Computed values

compound  space group  system  functional  remark  result
Hf3Zr2TaN6  P3m1  -  PET-OMAD-S (machine-learned potential)  -  Voigt–Reuss–Hill shear modulus 147.0 GPa; Hill-averaged Young's modulus 369.0 GPa; second-order elastic constant C11 457.9 GPa; second-order elastic constant C12 153.8 GPa; second-order elastic constant C13 144.5 GPa; second-order elastic constant C33 462.4 GPa
orthorhombic Ca2Pt2Zn  Immm, orthorhombic  -  rev-vdW-DF2  -  formation enthalpy -0.87 eV/atom
orthorhombic Pd2CdAuZn  Cmcm, orthorhombic  -  r2SCAN  -  density of states within about 0.2 eV of the Fermi energy 0.268 states/eV per atom
orthorhombic C7Cl9N  Fdd2, orthorhombic  -  rVV10  doubtful  me* 4.17 m_e
Ba3ZnO4  Amm2  -  MS1  -  me* 0.45 m_e
tetragonal Na3NiO2  P4_2/mnm, tetragonal  spins antiparallel between neighbouring (001) planes  PBEsol  -  largest single-site spin moment (m_max) 0.750 Bohr magnetons; total energy minus that of the run with ferromagnetic starting moments 10.38 meV per Ni atom
YInPb2O7  Imma  on the lattice of YInRu2O7  BLYP  -  theoretical smallest valence-to-conduction band gap at the same k-point 0.971 eV
Pt2S3Te  P3m1  -  HSE06+D3(BJ)  doubtful: it relaxed to a cell whose proportions differ from the given one's by over 8%  formation enthalpy -0.46 eV/atom
trigonal ordered Hf0.5Ti1.5Sn  P-3m1, trigonal  P-3m1 ordering, 43% unlike pairs  r2SCAN  -  D_calc 8.099 g/cm^3; average distance from each atom to its closest neighbor 2.796 Å; lattice constant a 4.825 Å; lattice constant c 11.38 Å
Cr3Pt4Cu  P4/mmm  -  SevenNet-l3i5 (machine-learned potential)  not the ground state  formation enthalpy -0.23 eV/atom
tetragonal VPd6In  P4/mmm, tetragonal  -  PBEsol  -  formation enthalpy -0.39 eV/atom
trigonal Y2Pt3PdGa2  P3m1, trigonal  -  r2SCAN  -  lattice constant a 4.349 Å; lattice constant c 9.111 Å; D_calc 11.23 g/cm^3; average distance from each atom to its closest neighbor 2.693 Å
monoclinic Mo3Ni2AgAl15  Cm, monoclinic  -  SevenNet-0 (machine-learned potential)  -  B0 111 GPa
monoclinic ordered Zr0.5Ti0.5N  C2, monoclinic  (010)-plane biaxial strain: -1.5%  r2SCAN  -  theoretical Eg 0.00 eV
tetragonal ordered Hg0.2Mg0.8S  I-4, tetragonal  -  LDA  -  theoretical smallest valence-to-conduction band gap at the same k-point 2.133 eV
monoclinic LaTaN2O  P2_1/c, monoclinic  -  MACE-MPA-0 (machine-learned potential)  -  minimum optical phonon frequency ω_min at the Γ point (imaginary modes negative) 32.20 cm⁻¹